Computed values

crystal; space group; measured; method; result
Pb2FeSbO6; R3; -; r²SCAN; mean atomic volume 12.8 Å^3/atom
SrBiF7; P21; -; r²SCAN; mean atomic volume 17.2 Å^3/atom
B4 Ta1 Ti1; P6/mmm, No. 191; -; r²SCAN; magnetic moment 0.00 μB per atom
Ba1 Ge1 Hg1 Se4; Ama2, No. 40; band gap = 2.49 eV (orthorhombic); HSE; calculated energy gap 2.13 eV
NaFeVO4; I-4; -; r2SCAN+rVV10; magnetic moment 0.00 μB per atom
Li3Mg2Ti2B2; P-6m2; -; r²SCAN; "calculated density 2.09 g/cc; signed distance to the hull of all other phases (positive above) 68 meV per atom; cohesive energy (E_coh) 3.67 eV/atom; N(E_F) 0.43 per eV per atom"
Ba3SrI4F4; P4mm; -; r²SCAN; magnetic moment 0.00 μB per atom
Cl1 O1 Sc1; Pmmn, No. 59; -; diffusion Monte Carlo on cohesion (with LDA's fixed nodes); atomisation energy per atom calculated with diffusion QMC 5.85 eV/atom